Simulation summary

| Formula | System | Theory | Remark | Result |
|---|---|---|---|---|
| oxidation of Si(OH)₂F-CH₂SiH₃ at the Si-C bond by CH₃CO₃H in water (a cluster model of SiC or SiCO) | 3 further explicit waters, etchant at 1 mol/L, multistep oxidation | ωB97M-V/SMD//B3LYP-D4 | this method missed its lab check; probably too high, as this functional overestimates saddles with a long O-O bond | TS2 electronic energy relative to separated reactants (C-O forms, Si-C breaks, O-O breaks, H transfer) 82.1 kJ/mol |
| aqueous Si–N bond cleavage in Si(NH₂)(OH)₂-NH₂ (Si3N4 cluster model) by H2O with the assistance of H₃PO₄ | 3 further explicit waters, etchant at 1 mol/L, associative path | ωB97M-V/SMD//B3LYP-D4 | this method missed its lab check | electronic energy of the second saddle point (2 H transferred) relative to the separated-reactant asymptote -82.9 kJ/mol |